Relaxed structures from a DFT study of the reaction AlI3* → AlI2* + I* on Al/Sc-terminated Al3Sc(111) precovered with 2.5 acac per nm²

They can include metastable forms and reference structures, such as a clean host or a free molecule. Learned potentials proposed many of the starting structures, and made any amorphous part.

A slab (Al84C25H35O10Sc28), relaxed in rev-vdW-DF2 with the first 56 atoms held:
182
Lattice="15.3199 0 0 -7.66 13.2674 0 0 0 25" pbc="T T F"
Sc 0 0 6
Al 7.66 0 6
Al 2.736 0.948 6
Al 10.396 0.948 6
Sc 5.471 1.895 6
Al 13.131 1.895 6
Al 0.547 2.843 6
Al 8.207 2.843 6
Al 3.283 3.791 6
Sc 10.943 3.791 6
Al -1.641 4.738 6
Al 6.019 4.738 6
Sc 1.094 5.686 6
Al 8.754 5.686 6
Al -3.83 6.634 6
Al 3.83 6.634 6
Al -1.094 7.581 6
Sc 6.566 7.581 6
Al 1.641 8.529 6
Al 9.301 8.529 6
Sc -3.283 9.477 6
Al 4.377 9.477 6
Al -0.547 10.424 6
Al 7.113 10.424 6
Al -5.471 11.372 6
Sc 2.189 11.372 6
Al -2.736 12.32 6
Al 4.924 12.32 6
Al 6.019 0.316 8.364
Al 13.678 0.316 8.364
Al 1.094 1.264 8.364
Sc 8.754 1.264 8.364
Al 3.83 2.211 8.364
Al 11.49 2.211 8.364
Sc -1.094 3.159 8.364
Al 6.566 3.159 8.364
Al 1.641 4.107 8.364
Al 9.301 4.107 8.364
Sc 4.377 5.054 8.364
Al 12.037 5.054 8.364
Al -0.547 6.002 8.364
Al 7.113 6.002 8.364
Al 2.189 6.95 8.364
Sc 9.848 6.95 8.364
Al -2.736 7.897 8.364
Al 4.924 7.897 8.364
Sc 0 8.845 8.364
Al 7.66 8.845 8.364
Al -4.924 9.793 8.364
Al 2.736 9.793 8.364
Al -2.189 10.74 8.364
Sc 5.471 10.74 8.364
Al 0.547 11.688 8.364
Al 8.207 11.688 8.364
Sc -4.377 12.636 8.364
Al 3.283 12.636 8.364
Al 8.162 7.257 10.65
Al -0.548 1.627 10.728
Sc 2.182 2.541 10.722
Al -0.047 4.386 10.719
Sc 7.662 4.399 10.68
Al 2.745 5.366 10.689
Al 5.439 6.277 10.724
Al 0.534 7.265 10.693
Sc 8.802 10.127 10.716
Al 6.59 12.001 10.745
Al 1.678 12.928 10.742
Al -6.02 12.961 10.695
Al 4.346 0.599 10.821
Sc 12.068 0.608 10.753
Al 7.124 1.549 10.754
Al 9.87 2.544 10.761
Al 4.91 3.49 10.777
Al 12.55 3.497 10.755
Al 10.373 5.385 10.755
Sc -2.235 6.332 10.824
Al -4.396 8.195 10.797
Al -1.644 9.169 10.839
Al 6.022 9.17 10.752
Al 1.091 10.095 10.835
Al 3.843 11.031 10.829
Al -3.816 11.072 10.782
Sc -1.094 12.026 10.779
Sc 3.28 8.212 10.907
Al 8.628 5.797 12.93
Al 13.113 2.054 13.038
Sc 1.101 5.635 12.962
Al 9.108 8.46 12.97
Al 7.204 10.475 13.038
Sc 0.007 0.059 13.066
Al 2.668 0.924 13.075
Al 10.375 1.003 13.051
Sc 5.538 1.887 13.098
Al 8.227 2.837 13.08
Al -1.547 4.681 13.111
Al 6.012 4.729 13.118
Al 3.785 6.431 13.142
Al -0.954 7.545 13.128
Sc 6.488 7.568 13.069
Al -0.516 10.421 13.116
Al 7.749 0.059 13.214
Al 0.527 2.86 13.209
Al 3.23 3.813 13.184
Sc 2.234 11.366 13.21
Al -5.454 11.483 13.173
Al 5.004 12.386 13.194
Sc 10.874 3.883 13.284
Sc -3.353 9.483 13.265
Al 4.642 9.641 13.387
Al -2.846 12.252 13.355
Al 1.497 8.443 13.507
Al 11.493 6.612 13.606
O 3.719 2.131 14.304
O 10.397 8.087 14.31
O -2.401 7.644 14.416
O 3.522 12.826 14.433
O 6.598 0.753 14.557
O 3.32 10.094 14.558
O 6.225 12.974 14.599
O 9.194 3.409 14.653
O 5.471 8.463 14.697
O 11.27 5.26 14.95
C 2.538 9.05 15.241
C -4.755 9.206 15.207
C -2.136 13.187 15.167
H 8.452 9.707 15.432
C -2.334 8.599 15.455
C 4.723 7.753 15.609
H -0.82 11.475 15.554
C 3.846 1.803 15.656
H -0.217 8.391 15.701
H 6.111 6.112 15.774
C 3.401 7.981 15.8
C -3.479 9.274 15.81
C 3.563 13.015 15.788
H 6.734 3.694 15.886
C 8.873 3.765 15.894
C 6.048 13.057 15.912
C 4.631 0.77 16.015
C 9.355 9.521 16.037
H 1.057 10.439 16.047
H 9.53 1.008 16.083
C -1.451 12.194 16.098
H 1.485 12.555 16.133
C 10.865 5.251 16.228
H 7.49 2.166 16.296
H 1.994 2.687 16.265
C -1.125 8.505 16.31
C 9.909 0.025 16.423
H 0.111 0.952 16.372
C 7.587 3.254 16.442
C 5.531 6.793 16.425
C 1.842 9.753 16.401
H 8.031 12.472 16.444
H 3.408 3.726 16.488
H 2.904 7.336 16.53
C 4.765 13.084 16.468
C 3.056 2.682 16.563
H -3.379 9.991 16.626
H -5.771 10.424 16.636
C 9.734 4.564 16.653
H 9.126 8.683 16.725
H -2.202 11.629 16.666
C 7.299 13.265 16.685
H -0.815 12.741 16.822
H -1.026 9.396 16.942
H -3.651 7.099 16.989
H 6.258 7.35 17.042
H -1.186 7.616 16.966
H 2.594 10.335 16.966
H 4.629 0.546 17.089
H -2.552 5.708 17.07
H 4.892 6.193 17.087
H 1.383 9.032 17.091
C 11.713 6.015 17.186
H 9.994 0.045 17.518
H 7.479 3.504 17.506
H 4.703 13.223 17.548
H 3.145 2.351 17.606
H 9.471 4.684 17.705
H 14.782 0.022 17.767
H 11.401 5.835 18.223
